According to transition-state theory on optB88-vdW//r2SCAN+rVV10 (no better than guessing on published processes), the initial uptake of triethylaluminium after the inhibitor (dimethylamino)trimethylsilane (100 Pa; a layer with a one-molecule gap in each cell wherever it stays) on bare Mo(110) vs. a-SiO₂ (4.1 OH/nm²) (under 10 Pa of precursor) (remark: r2SCAN+rVV10 missed its lab check on sticking probabilities; first steps on ideal surfaces, not a film's selectivity; one patch of a glass that a learned potential made; the slab has a lower form; this approach missed its lab check on selectivity; uptake on Mo(110) may be too high; uptake on SiO2 may be too high) has a log10 of the Mo(110)/SiO₂ uptake rate ratio at 150 °C of 0.7 and a log10 of the Mo(110)/SiO₂ uptake rate ratio at 250 °C of 1.7.